Simulation summary

Formula; Functional; Remark; ΔE_r (each adsorbed species calculated separately) [eV]
CH₃C(CH)C(CH)CH₃* + O* → CH₃C(C)C(CH)CH₃* + OH* on Ru(101̄1); rev-vdW-DF2; not checked against measurements; -0.06